First-principles data

Crystal & System & Theory & Remark & Result \\
\hline
the aqueous cleavage of the Si-N bond of Si(NH2)3-N(SiH3)2 (a cluster model of silicon nitride) by water (helped by NH3) & 3 further explicit waters, etchant at 1 mol/L, associative path & ωB97M-V/C-PCM//B3LYP-D4 & this method missed its lab check & Gibbs free energy change at 25 °C from the separated reactants to transition state 4 (H-transfer step) 76.8 kJ mol⁻¹; free energy ΔG of the fourth reaction intermediate referenced to infinitely separated reactants (adduct, 25 °C) 62.6 kJ mol⁻¹; ΔG(TS5, Si-N breaking) at 25 °C relative to separated reactants 62.8 kJ mol⁻¹; relative free energy of the product complex (PC) at 25 °C, with the sum of the isolated reactants set to zero -20.1 kJ mol⁻¹ \\
H-covered Ge(111) & reaction Ge2H6(g) + H* → GeH3* + GeH4(g) (exchange with a surface group; the molecule's Ge atom gives one of its own H atoms to the leaving group, and takes the surface's) at a surface Ge atom, 1.25 nm² cell & r2SCAN+rVV10 & the saddle covers only part of the step & transition-state interatomic distance of the Ge–Ge bond made in the reaction 4.37 Å; distance between Ge and H at the transition state, the shorter of two bonds the reaction forms 2.24 Å; distance between Ge and H at the transition state, the longer of two bonds the reaction forms 2.97 Å; transition-state interatomic distance of the Ge–Ge bond broken in the reaction 2.65 Å; transition-state interatomic distance of the Ge–H bond broken in the reaction, smaller of two values 1.54 Å; transition-state interatomic distance of the Ge–H bond broken in the reaction, larger of two values 1.56 Å \\